DFT results

formula & symmetry & case & theory & a [Å] & c-axis lattice parameter [Å] & doped-site bond distance d$_{avg}$, averaged over the 14 nearest neighbours [Å] & volume change per atom [%] \\
\hline
HfNb2 & P-3m1 & Mn substituting for Hf, 16.7% Mn & PBEsol & 4.652 & 5.800 & 2.981 & -2.861 \\